DFT results

Ti2Pd3 [C2/m], Ag substituting for Ti, 1 in 12 by DFT-r2SCAN → electronic density of states near the Fermi level (within about 0.4 eV) 0.706 states/eV per atom
Li2MoOF5 [Cm] by CAM-B3LYP (remark: doubtful: differences from other cells or methods may come from unequal k-meshes, smearings or other settings) → maximum spin magnetic moment on a single atom 0.547 μB
(11-20)-oriented rhombohedral Mn2AuN surface [R-3m, #166], t_film = 5.7 Å by DFT-PBEsol → mean nearest-neighbour (NN) spacing 2.069 Å, slab thickness between the outermost nuclei 4.331 Å, shortest nearest-neighbor distance 1.848 Å
(101)-oriented tetragonal V5Se4 surface [I4/m, #87], t_film = 9.2 Å by DFT-PBEsol → theoretical band gap 0.00 eV